Computed values

formula; space group; case; method; remark; result
Ni₅GeAs₂; -; (001)-oriented slab, film thickness ~11 Å, plane indexed on the ordered lattice, Sb replacing the outermost As atoms; PBEsol; -; "average nearest-neighbor distance ⟨dNN⟩ 2.388 Å; height difference Δz between the highest and lowest atoms 10.78 Å; distance from a substituted site to the nearest host atom in the film 2.580 Å"
CrMn₂Co; P4/mmm, no. 123; -; PBEsol; doubtful; V/N 11.2 Å^3/atom
NdRh₂P₂; P4/nmm, no. 129; (100) face, film 4.1 angstroms in thickness; PBEsol; -; surface energy σ 1.39 J/m2
ScNbSi; P4/nmm, no. 129; (100) face, film 3.8 angstroms in thickness; optB86b-vdW; doubtful: it includes the strain energy of another functional's geometry; surface energy σ 2.04 J/m2
Rb3PtH5; P4/mbm; Au substituting for Pt, 1 in 4; LDA; doubtful: it includes the strain energy of another functional's geometry; substitution energy 2.20 eV
awaruite (Ni₃Fe); -; Ni-site Cd (Cd_Ni), site fraction 1/24; PBEsol; -; "a 3.516 Å; mean distance between the dopant and its 12 nearest neighbours 2.567 Å; change in average atomic volume 2.465 %"
SrGaBi; Pnma, no. 62; (110) face, film 8.4 angstroms in thickness; HISS+SOC; -; calculated band gap 0.00 eV
half-Heusler TiPtGe; -; Ti-site Rh (Rh_Ti), site fraction 1/8; HSE06; -; "calculated largest spacing between adjacent energy levels near the Fermi level 0.285 eV; calculated energy gap between occupied and unoccupied states 0.285 eV; cell spin magnetic moment 1 μ_B; maximum atom-resolved spin moment 0.689 μ_B"
Sc₃Te₂Se₂; P-1, no. 2; Sc-site Y (Y_Sc) (next to 3 Se and 3 Te), site fraction 1/12; PBEsol; -; substitution energy -0.29 eV
Rh₄CoNi₄; I4/mmm, no. 139; (110) face, film 10.8 angstroms in thickness; r2SCAN; doubtful; workfunction 4.94 eV
K₂GeSe₃; P-1, no. 2; K-site Sr (Sr_K) (site 1 of 2), site fraction 1/12; HSE06; doubtful: the k-mesh, or the interpolation on it, may be too coarse; calculated largest spacing between adjacent energy levels near the Fermi level 2.287 eV
TiNiSi₄; C2/m, no. 12; neutral Ni-on-Si antisite defect (Ni_Si) (next to 1 Ni, 3 Si and 3 Ti), 36-atom supercell; HSE06; -; mean density of states in a window of roughly ±0.4 eV centred on EF 0.273 states/eV per atom
Mg₃Ag₂Ga₉; C2/m, no. 12; (100) face, film 12.0 angstroms in thickness; HSE06; doubtful: it includes the strain energy of another functional's geometry; surface energy σ 0.75 J/m2
ZnCd₄SeS₄; P1, no. 1; -; PBEsol; -; "harmonic mean of the directional hole effective masses 0.279 m_e; median optical transition energy E_med 5.377 eV; mixing enthalpy with respect to I-4 ZnCd₄Se₅ and I-4 ZnCd₄S₅ 2.389 meV/atom"
V₆SiC₃; P2₁/m, no. 11; -; r2SCAN; -; "a 8.693 Å; unit-cell parameter b 2.985 Å; unit-cell edge length c 8.788 Å"
Ti3NiAgAl; I4/mmm; -; r2SCAN; -; V/N 15.5 Å^3/atom
Mg6Ir4ZnCdSi4; Cm; -; optPBE-vdW; doubtful: it includes the strain energy of another functional's geometry; mixing enthalpy with respect to P3m1 Mg₃Ir₂ZnSi₂ and P3m1 Mg₃Ir₂CdSi₂ 3.265 meV/atom
CdCl2-type cadmium bromide; -; 2D slab, 5L; r2SCAN+D3(BJ); -; energy of cleavage 0.20 J/m2
BaMg2Ag4; I4/mmm; neutral Mg-on-Ag antisite, 28-atom cell, from the pure elements; HSE06; doubtful: it includes the strain energy of another functional's geometry; formation enthalpy 0.27 eV
Mo₂Ni; I4/mcm, no. 140; -; r2SCAN; -; E_f 0.10 eV/atom
YB6; Pm-3m; Ga substituting for B, 1 in 24; HSE06; -; mean density of states in a window of roughly ±0.4 eV centred on EF 0.111 states/eV per atom
TaV₂Ge₆; C222, no. 21; (001) face, film 6.6 angstroms in thickness; PBEsol; -; "mean density of states in a window of roughly ±0.2 eV centred on EF 0.875 states/eV per atom; DOS spin polarization near EF 1.11 %; maximum atom-resolved spin moment 1.156 μ_B"
USAs; P4/nmm, no. 129; neutral As-on-S antisite defect (As_S), 24-atom supercell; PBEsol; -; "mean density of states in a window of roughly ±0.4 eV centred on EF 1.627 states/eV per atom; DOS spin polarization near EF 69.95 %; cell spin magnetic moment 17.17 μ_B; maximum atom-resolved spin moment 1.877 μ_B"
Ta₂VO₆; P4₂/mnm, no. 136; Ta-site Mo (Mo_Ta), site fraction 1/8; r2SCAN+rVV10; not the ground state; substitution energy 3.35 eV
Hf3TiO8; P-43m; P substituting for O (3-fold site), 1 in 16; HSE06; -; "calculated largest spacing between adjacent energy levels near the Fermi level 1.727 eV; calculated energy gap between occupied and unoccupied states 1.727 eV; cell spin magnetic moment 1 μ_B; maximum atom-resolved spin moment 0.295 μ_B"
Cu₄MnTe₄; I-42m, no. 121; (001) face, film 5.9 angstroms in thickness; HSE06; -; workfunction 4.94 eV
alpha-cristobalite germanium dioxide; P4₁2₁2, no. 92; Ge-site Ir (Ir_Ge), site fraction 1/8; TPSS; -; calculated energy gap between occupied and unoccupied states 0.788 eV
HfCoGe₂; P4/nmm, no. 129; (101) face, film 10.4 angstroms in thickness; r2SCAN; -; workfunction 4.85 eV
Zr₃NbBi; -; (001)-oriented slab, film thickness ~11 Å, plane indexed on the ordered lattice, Sb replacing the outermost Bi atoms; PBEsol; -; mean density of states in a window of roughly ±0.2 eV centred on EF 1.304 states/eV per atom
TiNbAu; P4/nmm, no. 129; (001) face, film 9.2 angstroms in thickness; HSE06; doubtful: it includes the strain energy of another functional's geometry; surface energy σ 1.52 J/m2
Nb₂O₂F₃; C2/c, no. 15; (001) face, film 10.7 angstroms in thickness; r2SCAN+rVV10; -; ionization potential 4.22 eV
CoCu₆Al; R-3m, no. 166; (11-20) face, film 8.0 angstroms in thickness; HISS; -; net magnetization 0.24 μ_B/atom